Computed values

hexagonal PtBaSb (P6̄m2, no. 187)
functional: r2SCAN
net magnetic moment μ: 0.00 Bohr magnetons per atom

NaTiCl4 (Cmcm)
functional: r2SCAN+rVV10
net magnetic moment μ: 0.00 Bohr magnetons per atom

hexagonal ZnCu₂Na₂Se₃ (P6₃mc, no. 186)
functional: r2SCAN
net magnetic moment μ: 0.00 Bohr magnetons per atom

KNi3PbS2 (R-3m)
functional: r2SCAN+rVV10
remark: the magnetic order is undecided
net magnetic moment μ: 0.14 Bohr magnetons per atom

CsBi (P212121)
functional: PBE
net magnetic moment μ: 0.00 Bohr magnetons per atom

tetragonal Zn₂Ru₂NdB (P4/mmm, no. 123)
functional: PBE
remark: 4f moments left out
net magnetic moment μ: 0.00 Bohr magnetons per atom

orthorhombic Pt₂Rh₃Ge₃ (Pbam, no. 55)
functional: r2SCAN
net magnetic moment μ: 0.00 Bohr magnetons per atom

orthorhombic Mn₂SeS (Cmc2₁, no. 36)
functional: r2SCAN+rVV10
net magnetic moment μ: 0.00 Bohr magnetons per atom

Ca3PN (Pnma)
functional: PBE
net magnetic moment μ: 0.00 Bohr magnetons per atom

monoclinic Zn(OH)₂·H₂O (P2₁, no. 4)
functional: r2SCAN+rVV10
net magnetic moment μ: 0.00 Bohr magnetons per atom

cubic Mn₂Mo₃GeN (Fd3̄m, no. 227)
functional: LDA
net magnetic moment μ: 0.00 Bohr magnetons per atom

orthorhombic Co₃Ni₃O₈ (Pmm2, no. 25)
functional: r2SCAN+U
net magnetic moment μ: 0.07 Bohr magnetons per atom